formula; system; functional; remark; E(TS) w.r.t. isolated passivated site (q = 0) + gas-phase HF [eV]
Ge dangling-bond defect of the Ge_2O≡Ge type near the interface of HfO₂ on Ge(001); 0.4 Å into the Ge from interface 2, the lower (001) face of Ge against HfO2, total charge 0, reaction: among the atoms of Ge-H + HF, a step that breaks Ge-H, O-Hf, Hf-O, O-H and Hf-F and forms Ge-F, Hf-O and H-H; HISS; "one path at one site in one model; a more direct path may be much lower; an end point may not be fully relaxed; may include a change elsewhere in the stack; more than one step, with one saddle converged; not checked against measurements"; 0.52